DFT results

crystal	system	functional	remark	mean ICOHP of the intact back bonds to Ga, In before the modification (surface O bonded to 1 H of the added atoms) [eV]	mean ICOHP of the intact back bonds to Ga, In after the modification (surface O bonded to 1 H of the added atoms) [eV]
initially bare amorphous InGaZnO4, after adsorbing 0.9 HCl per nm²	1.16 nm² cell	r2SCAN+rVV10	from a provisional projection; one patch of a glass that a learned potential made	-6.38	-4.46